## TmZnIn (P63/mmc)
MACE-MPA-0 (machine-learned potential) results
elastic constant C44: 44.66 GPa
Poisson's ratio (Hill average): 0.204
longitudinal speed of sound in a polycrystal: 3.558 km/s
transverse speed of sound in a polycrystal: 2.168 km/s
elastic Debye temperature: 254.6 K

## BaCu$_{2}$O$_{2}$ (I4$_{1}$/amd)
DFT-LDA results
computed smallest direct gap: 1.341 eV

## TiAlCu$_{3}$ (R3m), R3m order with 57% unlike pairs
GGA-PBEsol results
volume: 13.0 Å³ per atom

## ordered Zn$_{0.5}$Cd$_{0.5}$CsF$_{3}$ (P4/mmm), at 3 GPa
PET-OMAD-S (machine-learned potential) results
volume: 15.7 Å³ per atom

## Ti$_{3}$NbMo$_{4}$ (P4/mmm)
rSCAN results
density of states within about 0.2 eV of the Fermi level: 1.367 states/eV per atom

## C$_{6}$H$_{12}$N$_{2}$S$_{4}$Sn (C2/c)
rVV10 results
lattice constant a: 8.984 Å
lattice constant b: 11.60 Å
lattice constant c: 12.16 Å
density: 1.979 g/cm³
mean distance to the nearest neighbour: 1.302 Å
β of the conventional cell: 108.0 °

## C$_{3}$Br$_{3}$N$_{3}$ (C2/c)
r2SCAN50+SOC results
computed smallest direct gap: 7.431 eV

## RbLi2BiCl6 (R-3, no. 148)
GGA-PBEsol results
lowest optical phonon at the zone centre (negative if imaginary): 45.30 cm⁻¹